HSE06 run on AuIn (space group Pnma) finished: DOS within ~0.2 eV of EF = 0.243 states/eV per atom
PBEsol run on FePd2Au (space group #166) finished: DOS within ~0.2 eV of EF = 0.653 states/eV per atom, avg. Fermi velocity vF = 4.913 10⁵ m/s, electron spin polarization in an energy window around EF = -55.17 %, largest on-site spin moment = 2.985 μB, MCA energy (positive for easy-axis anisotropy) = 0.006 meV per atom, Ku = 0.069 MJ/m³
LDA run on C15 NbCo2 (space group Fd-3m), -1.2% uniaxial strain along [111] finished: DOS within ~0.2 eV of EF = 1.577 states/eV per atom
WC run on HfZrAg (space group P4/nmm) finished: DOS within ~0.2 eV of EF = 0.610 states/eV per atom
WC run on Ca2LiGa3Al4 (space group #115) finished: DOS within ~0.2 eV of EF = 0.232 states/eV per atom
PBEsol run on Mo7RhNi2 (space group #156), on the lattice of Ru7RhNi2 finished: DOS within ~0.2 eV of EF = 0.940 states/eV per atom
WC run on AuNiSn (space group #189), +1.6% biaxial strain in the (11-20) plane, other dimensions held finished: DOS within ~0.2 eV of EF = 0.618 states/eV per atom
LDA+SOC run on rock-salt LuBi (space group #225), -1.5% uniaxial strain along [001] finished: DOS within ~0.2 eV of EF = 0.189 states/eV per atom, avg. Fermi velocity vF = 6.865 10⁵ m/s
PBEsol run on Co3IrNi2 (space group P2/m) finished: DOS within ~0.2 eV of EF = 1.201 states/eV per atom, electron spin polarization in an energy window around EF = -51.27 %, Hill shear modulus = 134.7 GPa, Young's modulus E in the Hill approximation = 342.9 GPa, largest on-site spin moment = 1.655 μB, isotropic Poisson ratio (VRH) = 0.273
revTPSS run on TiTa2Mo5 (space group I4/mmm), +1.6% uniaxial strain along [110] finished: DOS within ~0.2 eV of EF = 0.787 states/eV per atom
PBEsol run on Sc2InN (space group #166), +2% uniaxial strain along [0001] finished: DOS within ~0.2 eV of EF = 0.525 states/eV per atom, avg. Fermi velocity vF = 4.433 10⁵ m/s, strain energy = 3.832 meV per atom, uniaxial stress (tension positive) = 3.727 GPa
LDA run on 1T-TaS2 finished: DOS within ~0.2 eV of EF = 0.524 states/eV per atom, avg. Fermi velocity vF = 5.116 10⁵ m/s, Hill shear modulus = 50.50 GPa, Young's modulus E in the Hill approximation = 120.7 GPa, C11 = 201.8 GPa, C12 = 38.44 GPa
HSE06 run on Rh5Pt (space group #65) finished: DOS within ~0.2 eV of EF = 0.947 states/eV per atom, Hill shear modulus = 158.3 GPa, Young's modulus E in the Hill approximation = 401.8 GPa, isotropic Poisson ratio (VRH) = 0.269, polycrystalline longitudinal sound velocity = 5.925 km/s, transverse sound velocity vt of the polycrystalline aggregate = 3.330 km/s
PBEsol run on Mn5Ni (space group #38), +3% uniaxial strain along [010], other dimensions held finished: DOS within ~0.2 eV of EF = 1.335 states/eV per atom, strain energy = 12.75 meV per atom, uniaxial stress (tension positive) = 12.54 GPa
PBEsol run on Ta2Mo5Co (space group #47), on the lattice of W2Mo5Co finished: DOS within ~0.2 eV of EF = 0.643 states/eV per atom, electron spin polarization in an energy window around EF = -6.58 %, largest on-site spin moment = 1.134 μB
v2-sregTM run on ScIrRh2 (space group #123) finished: DOS within ~0.2 eV of EF = 0.918 states/eV per atom, avg. Fermi velocity vF = 4.093 10⁵ m/s
HSE06+D3(BJ) run on PtV2S6 (space group C2/m), +1% uniaxial strain along [010] finished: DOS within ~0.2 eV of EF = 0.144 states/eV per atom
r2SCAN run on Zr3TaSn2 (space group #164) finished: DOS within ~0.2 eV of EF = 0.577 states/eV per atom
PBEsol+SOC run on CrPd3 (space group #139), -1.6% biaxial strain in the (001) plane finished: DOS within ~0.2 eV of EF = 1.275 states/eV per atom, largest on-site spin moment = 2.655 μB, largest orbital moment magnitude on any atom = 0.032 μB
MS1 run on Zr2BC (space group #63) finished: DOS within ~0.2 eV of EF = 0.330 states/eV per atom
PBEsol run on NiPt2PdSi4 (space group #6) finished: DOS within ~0.2 eV of EF = 0.282 states/eV per atom
HSEsol run on La2Er2In2O (space group #139) (remark: doubtful: the average over energy may be far from the value at the Fermi level itself, and can even change the other way) finished: DOS within ~0.2 eV of EF = 0.399 states/eV per atom
PBEsol run on La2Cu2AlGa5 (space group Amm2), -1.2% uniaxial strain along [001] finished: DOS within ~0.2 eV of EF = 0.355 states/eV per atom, strain energy = 0.838 meV per atom, uniaxial stress (tension positive) = -1.094 GPa
LDA run on HfMoSnS6 (space group #8) finished: DOS within ~0.2 eV of EF = 0.355 states/eV per atom
v2-sregTM run on PtCoNi (space group P3m1) finished: DOS within ~0.2 eV of EF = 1.075 states/eV per atom, electron spin polarization in an energy window around EF = -66.61 %, largest on-site spin moment = 1.939 μB
LDA run on W3Co4Ag (space group P3m1) finished: DOS within ~0.2 eV of EF = 1.072 states/eV per atom, electron spin polarization in an energy window around EF = -29.73 %, largest on-site spin moment = 1.572 μB
PBEsol run on Sc8Si (space group #139) finished: DOS within ~0.2 eV of EF = 1.709 states/eV per atom, Hill shear modulus = 30.51 GPa, Young's modulus E in the Hill approximation = 78.91 GPa, C11 = 102.4 GPa, C12 = 33.81 GPa, C13 = 53.56 GPa
optB88-vdW run on V5CrRu4 (space group #123) finished: DOS within ~0.2 eV of EF = 1.292 states/eV per atom
LDA (VWN) run on TaMoCo4Al2 (space group P4/mmm), +1.5% biaxial strain in the (001) plane finished: DOS within ~0.2 eV of EF = 0.925 states/eV per atom, electron spin polarization in an energy window around EF = -27.56 %, largest on-site spin moment = 0.849 μB
PBEsol run on TiFe2Ga (space group Fm-3m), +1.5% biaxial strain in the (001) plane (remark: doubtful: the cells may differ in a second way, such as a distortion that only some of them made, so their differences needn't come from the stated change) finished: DOS within ~0.2 eV of EF = 0.860 states/eV per atom
PBEsol run on V2Cr3 (space group I4/mmm), -3% biaxial strain in the (001) plane, other dimensions held finished: DOS within ~0.2 eV of EF = 0.594 states/eV per atom, strain energy = 44.06 meV per atom, avg. in-plane stress (+ = tension) = -21.02 GPa
r²SCAN+rVV10 run on TaSe2 (space group #166), +0.8% biaxial strain in the (0001) plane finished: DOS within ~0.2 eV of EF = 0.559 states/eV per atom, avg. Fermi velocity vF = 4.861 10⁵ m/s